polar orthorhombic ZrO2 containing Sn on 3.12% of cation sites and uncompensated V_O on 1.56% of O sites, σ = 0, single SQS configuration, Zr31SnO63 by r²SCAN+rVV10 -> average Born effective charge of Sn 3.47 e, average Born effective charge of Zr 5.38 e, average Born effective charge of O -2.70 e